Computed values

Formula; Functional; Result
Pnma PtSi(100) on I4/mmm Hf3Te2(001); r2SCAN+rVV10; "work of separation 0.54 J/m²; shortest distance across 2.99 Å; contact potential 0.97 eV"
PtSe2/MoTeS heterobilayer; r2SCAN+rVV10 with HSE06 band edges; electron barrier from the lower sheet into the upper 0.588 eV